DFT results

Calculations on a 2D form of Bi$_2$Sb$_4$Se$_2$Te$_7$ in Cm, monoclinic (thickness 1 layer) with PBE+D3(BJ) yield an average distance from each atom to its closest neighbor of 2.972 Å, a thickness t measured between outermost atomic centres of 7.501 Å, a length of lattice vector a of 4.222 Å and a unit-cell parameter b of 21.94 Å.